Calculated properties

According to HSE06 ΔSCF on r2SCAN+rVV10 geometries, a surface N atom (bonded to H and 2 Si; donating an H bond to N; 1.5 Å below the surface's top heavy atom; one of 9 alike) of β-Si3N4(0001) with 6.0 NH2 and 6.0 NH per nm² (remark: its lab check passed, but had no case like this) has a N 1s XPS binding energy on the vacuum scale with single-line experimental calibration of 400.96 eV and a N 1s core-level shift with respect to the substrate line of 0.52 eV.